rock-salt BaTe [Fm-3m], (210) surface, ending in BaTe over BaTe
functional: r²SCAN+rVV10
outer atoms move out from slab middle (Ba): -0.13 Å
outer atoms move out from slab middle (Te): 0.01 Å

rhombohedral Ni₃C, (10-10)-oriented surface, top layer Ni₃C, then Ni₃C
functional: r²SCAN
outer atoms move out from slab middle (Ni): -0.15 Å
outer atoms move out from slab middle (C): -0.04 Å